{"compound": "SnAu3La", "space_group": "Cmcm, No. 63", "method": "r²SCAN", "distance between nearest gold atoms [Å]": 2.72, "Au–Sn nearest-neighbor distance [Å]": 2.77, "La–Au nearest-neighbor distance [Å]": 3.24}
{"compound": "ZnAgYF6", "space_group": "P-31c, No. 163", "method": "r2SCAN shifted to the HSE06 gap", "n(0)": 1.51, "clamped-ion dielectric permittivity ε(∞)": 2.28, "refractive index at 589 nm": 1.52, "Δn(λ → ∞)": 0.031, "Δn(589 nm)": 0.032, "Abbe number": 72}
{"compound": "TiPtS4", "space_group": "P2/m, No. 10", "method": "r2SCAN+rVV10", "average Bader volume of Pt [Å3]": 15.5, "average Bader volume of Ti [Å3]": 8.7, "average Bader volume of S [Å3]": 22.9}
{"compound": "GaPbF5", "space_group": "I4/m, No. 87", "method": "r²SCAN", "volume per atom [Å^3/atom]": 13.9}
{"compound": "Sn4Ir2Sc5", "space_group": "Pbam, No. 55", "method": "r²SCAN", "orbital-resolved DOS at E_F for Sc 3d (eV⁻¹ per Sc atom)": 0.43, "orbital-resolved DOS at E_F for Ir 5d (eV⁻¹ per Ir atom)": 0.41, "orbital-resolved DOS at E_F for Sn 5s (eV⁻¹ per Sn atom)": 0.048, "orbital-resolved DOS at E_F for Sn 5p (eV⁻¹ per Sn atom)": 0.23}
{"compound": "PuAg2K2Se4", "space_group": "C2/m, No. 12", "method": "r2SCAN+rVV10", "Ag–Se nearest-neighbor distance [Å]": 2.62, "Pu–Se nearest-neighbor distance [Å]": 2.85, "K–Se nearest-neighbor distance [Å]": 3.33}
{"compound": "Sn2In3PtCa3", "space_group": "P-62m, No. 189", "system": "tin-119 Mössbauer spectra", "method": "r²SCAN", "Sn IS vs. CaSnO3 or SnO2 [mm/s]": 1.95, "QS(Sn) [mm/s]": 1.84, "electric field gradient (EFG) V_zz at tin nuclei [×10²¹ V/m²]": -22.2, "asymmetry parameter of the electric field gradient at Sn": 0.00}
{"compound": "FeMgB14", "space_group": "Imma, No. 74", "method": "r²SCAN", "distance between nearest boron atoms [Å]": 1.72, "Fe–B nearest-neighbor distance [Å]": 2.12, "Mg–B nearest-neighbor distance [Å]": 2.38}
{"compound": "YCa2Sr3Te6", "space_group": "C2/m, No. 12", "method": "r2SCAN+rVV10", "second-order elastic constant C46 [GPa]": -6.7}
{"compound": "YLiNaCl5", "space_group": "C2/c, No. 15", "method": "r2SCAN+rVV10", "volume per atom [Å^3/atom]": 25.9}
{"compound": "VNiO4", "space_group": "Imma, No. 74", "method": "r2SCAN+U", "electron effective mass along b [m_e]": 1.0, "m_e* along a [m_e]": 9.5, "electron effective mass along c [m_e]": 29}
{"compound": "RhCo2Si2", "space_group": "P4/mbm, No. 127", "method": "r²SCAN", "electric field gradient (EFG) V_zz at silicon nuclei [×10²¹ V/m²]": 1.98, "asymmetry parameter of the electric field gradient at Si": 0.50}
{"compound": "Zn8AuY3", "space_group": "R3m, No. 160", "method": "r²SCAN", "volume per atom [Å^3/atom]": 17.9}
{"compound": "C13H14BrNO", "space_group": "P-1", "method": "r2SCAN+rVV10", "hole effective mass along a direction 4° from [110] [m_e]": 20}
{"compound": "ScLiKBr5", "space_group": "C2/c, No. 15", "method": "r2SCAN+rVV10", "Li–Br nearest-neighbor distance [Å]": 2.46, "Sc–Br nearest-neighbor distance [Å]": 2.63, "K–Br nearest-neighbor distance [Å]": 3.19}
{"compound": "EuZnSbF", "space_group": "P4/nmm", "method": "r²SCAN", "shear modulus [GPa]": 22.4, "elastic modulus [GPa]": 59.0, "Poisson coefficient": 0.31, "mass density [g/cm3]": 6.99, "bulk modulus under hydrostatic loading [GPa]": 51.5, "universal anisotropy index A^U": 0.72}
{"compound": "Na4Sr3As4", "space_group": "Immm", "method": "r2SCAN+rVV10", "distance between nearest arsenic atoms [Å]": 2.53, "Na–As nearest-neighbor distance [Å]": 2.86, "Sr–As nearest-neighbor distance [Å]": 3.25}
{"compound": "Ga2Te5", "space_group": "Cmc21", "method": "r2SCAN with spin–orbit coupling", "valence-band spin-splitting energy [meV]": 97, "linear spin-splitting coefficient for holes [eV Å]": 1.4, "conduction band spin-splitting energy [meV]": 7, "spin-splitting coefficient α for conduction electrons [eV Å]": 0.22}
{"compound": "PtRhRuW", "space_group": "Pmmm, No. 47", "method": "r²SCAN", "product of resistivity and electron mean free path along the least favourable axis [×10⁻¹⁶ Ω m²]": 8.74}
{"compound": "LiNpSeS", "space_group": "R3m", "method": "HSE06", "calculated smallest valence-to-conduction band separation at the same k-point [eV]": 1.42}
{"compound": "Ga2InZr", "space_group": "P4/mmm, No. 123", "method": "r²SCAN", "electron occupation of the 4s subshell per gallium atom": 1.1, "barycentre of the filled part of the Ga 4s band referenced to the Fermi energy [eV]": -6.50, "electron occupation of the 4p subshell per gallium atom": 2.0, "barycentre of the filled part of the Ga 4p band referenced to the Fermi energy [eV]": -3.87}
{"compound": "sillenite TiBi12O20", "method": "r²SCAN", "compression modulus [GPa]": 61}
{"compound": "C14 Laves phase Co2Ta", "method": "r²SCAN", "magnetic Curie temperature [K]": 665, "mean-field estimate of the ordering temperature [K]": 978, "Curie–Weiss θ [K]": 960, "magnon band width [meV]": 489}
{"compound": "C7H3AgN2O6", "space_group": "P21/c, No. 14", "method": "r2SCAN+rVV10", "density of states effective mass for electrons [m_e]": 2.8, "300 K effective density of conduction-band states N_C [cm⁻³]": 1.2e+20, "energy separation to the next conduction band [eV]": 0.00, "hole effective mass [m_e]": 11, "hole density-of-states effective mass [m_e]": 12, "valence band effective density of states N_v at room temperature [cm⁻³]": 9.9e+20}